DFT results

According to r²SCAN, Ag2Si2O5 (Pc) has a magnetic moment per atom of 0.00 μB per atom.

At the r²SCAN level, RaAuBi (P-6m2) shows a magnetic moment per atom of 0.00 μB per atom.